## 4H-SiC, Al_Si center, 4H polytype, charge 0, spin 1/2, on the hexagonal site of Si, about C1 symmetry, nucleus: C with 4 Si at 1.89 to 1.90 Å, 6.25 Å from the atom with the most spin
DD-PBE0 on HSE06 geometries results
remark: the cell is far too small for this state; sensitive to the k-mesh; rough, as it's sensitive to the k-mesh
¹³C Fermi contact term a: 2.91 MHz
dipolar ¹³C hyperfine coupling constant T (A∥ = a_iso + 2T): 4.86 MHz

## diamond (C), S_C–O_C center, charge +1, spin 1/2, about Cs symmetry, nucleus: C with 3 C at 1.48 to 1.50 Å, with the most spin
PBEsol on HSE06 geometries results
¹³C Fermi contact term a: 129 MHz
dipolar ¹³C hyperfine coupling constant T (A∥ = a_iso + 2T): 68.9 MHz
spin density integrated over the atom's Voronoi cell: 0.586 electrons